crystal & space group & method & mean atomic volume [Å^3/atom] \\
\hline
orthorhombic Al6FeNi4 & #71 & r2SCAN & 13 \\